LDA gives NaLiSe in No. 129 an E_f of -1.20 eV atom⁻¹.